DFT results

Compound; Functional; Remark; log10(k∞/k_coll) at 100 °C; log10(k∞/k_coll) at 200 °C; log10(k∞/k_coll) at 300 °C; log10(k∞/k_coll) at 400 °C
gas-phase reaction MoO2Cl2 + N2H4 → MoO2(NH2NH)Cl + HCl; transition-state theory with Eckart tunneling on ωB97M-V//ωB97X-D3(BJ); this method missed its lab check on rates; -8.4; -7.8; -7.5; -7.2